Sn2SSe3 (Pm) was studied in r2SCAN+D3(BJ), where its ΔE_f equals -0.48 eV per atom.
Within RPA@r2SCAN, Zn2HfTiN4 (P2/m) is found to have a ΔE_f of -0.92 eV per atom.
Co1 H6 Y1 (R-3m) was studied in PBEsol, where its ΔE_f equals -0.43 eV per atom.
Within MACE-MPA-0 (machine-learned potential), Zr3Mg2 (R-3m) is found to have a ΔE_f of 0.10 eV per atom.
Within HSE06, As4 Ca3 Cu2 Mg2 (P-3m1) is found to have a ΔE_f of -1.01 eV per atom.
Within PBEsol, ordered In0.2Ga0.4Al0.4P (Imm2) is found to have a ΔE_f of -0.42 eV per atom.
Cu2ZnSiSTe3 (Cm) was studied in PBEsol+D3(BJ) (remark: doubtful: it includes the strain energy of another functional's geometry), where its ΔE_f equals -0.16 eV per atom.
Within PET-OMat-S (machine-learned potential), Al3 Cu2 Pd1 Sc2 Zr1 (Amm2) is found to have a ΔE_f of -0.58 eV per atom.
Hf2 Se8 Sn1 Zr1 (P3m1) was studied in r2SCAN (remark: doubtful: it includes the strain energy of another functional's geometry), where its ΔE_f equals -1.28 eV per atom.
Within r2SCAN, KCu3O2 (P-3m1) is found to have a ΔE_f of -0.78 eV per atom.
Within LDA, ordered ZnS0.4Se0.4Te0.2 (R3m) is found to have a ΔE_f of -0.69 eV per atom.
Within PET-MAD-S 1.6 (machine-learned potential), LaAu4Pd (F-43m) is found to have a ΔE_f of -0.51 eV per atom.
Ba2 Hg1 In1 (Fm-3m) was studied in HSE06, where its ΔE_f equals -0.50 eV per atom.
Nb2AlC (R-3m) was studied in PBEsol, where its ΔE_f equals -0.49 eV per atom.
Within HSE06, Ac1 Ag2 B1 Se4 (I222) is found to have a ΔE_f of -0.86 eV per atom.
silver monobromide (P42/mnm) was studied in PET-MAD-S 1.6 (machine-learned potential) (remark: doubtful: it relaxed to a cell whose proportions differ from the given one's by over 8%), where its ΔE_f equals -0.51 eV per atom. Measurements on AgBr (bromargyrite, Fm-3m) find a formation enthalpy of -100.4 kJ/mol (298 K).
Within SCAN, As2 Cd2 Ra1 (P-3m1) is found to have a ΔE_f of -0.68 eV per atom.
Within r2SCAN, N4 Nb4 O1 S3 (P1) is found to have a ΔE_f of -1.12 eV per atom.
YScIn2N4 (P2/m) was studied in PBEsol, where its ΔE_f equals -0.90 eV per atom.
Hf1 N1 Sc2 (Immm) was studied in RPA@r2SCAN, where its ΔE_f equals -0.92 eV per atom.
Within HSE06, Ca1 F1 La1 S2 (P4/nmm) is found to have a ΔE_f of -2.76 eV per atom.
Nb2 Ru3 Y1 (P4/mmm) was studied in OFR2, where its ΔE_f equals -0.30 eV per atom.
Within PBEsol, dilanthanum triselenide (R-3c) is found to have a ΔE_f of -1.92 eV per atom. In the lab, La2Se3 (I-43d) shows a formation enthalpy of -223 kcal/mol (298 K).
Fe8B3C (P422) was studied in MACE-MPA-0 (machine-learned potential), where its ΔE_f equals -0.14 eV per atom.
Within HSE06, C4 Hf3 V1 (I4/mmm) (remark: doubtful: it includes the strain energy of another functional's geometry) is found to have a ΔE_f of -0.79 eV per atom.
Within PBEsol, CsRb2Ir3Se6 (Cm) is found to have a ΔE_f of -0.61 eV per atom.
RbCdYBrCl5 (P1) was studied in HSE06, where its ΔE_f equals -2.00 eV per atom.
Cu3 O4 Sr1 (Cmmm) was studied in r2SCAN, where its ΔE_f equals -1.33 eV per atom.
Au1 Fe1 Ni1 (I4mm) was studied in BLYP, where its ΔE_f equals 0.07 eV per atom.
Within PBEsol, HfPb2GeO8 (Cmm2) is found to have a ΔE_f of -1.70 eV per atom.
Within SevenNet-0 (machine-learned potential), cadmium orthosilicate (Pbam) is found to have a ΔE_f of -1.66 eV per atom.
ordered Sr2NBr0.5I0.5 (R-3m) was studied in PET-OMat-S (machine-learned potential), where its ΔE_f equals -1.27 eV per atom.